Calculated properties

Rh thermal ALD process Rh(CH2CHCH2)(CO)2/NH3/H2 on Rh(111), doses: 10 Pa for 2 s then 100 Pa for 10 s then 100 Pa for 10 s, with 5 s purges by a mean-field microkinetic model on RPBE//rev-vdW-DF2 (worse than guessing on published processes) (remark: this model missed its lab check; the model has no sink for the precursor's carbon, so any that stays limits growth; self-limited growth, with solid C favoured) => net GPC (Rh, 100 °C) 1.9 atoms/nm²